Calculated properties

With DFT-PBEsol, we obtain for the 180° domain wall on (10-10) in R3c LiNbO3 (the X wall, at -2% biaxial strain across the polar axis) a wall thickness 2ξ for a tanh profile of 1.9 Å.
Calculations on the (100) 180° domain wall in tetragonal PbTiO3 (with a and b clamped to SrTiO3) with DFT (r2SCAN) (remark: the same calculation in r2SCAN+rVV10 missed its lab check) yield a wall thickness 2ξ for a tanh profile of 2.4 Å.
Calculations on the (110) 180° domain wall in tetragonal BaTiO3 (at -2% biaxial strain perpendicular to the polar axis) with DFT (r2SCAN) (remark: the same calculation in r2SCAN+rVV10 missed its lab check) yield a wall thickness 2ξ for a tanh profile of 3.0 Å.
With r2SCAN+rVV10, we obtain for LiTaO3 (space group R3c), 180° domain boundary on (11-20) (Y wall, -1% biaxial strain perpendicular to the polar axis) a wall thickness 2ξ for a tanh profile of 2.8 Å.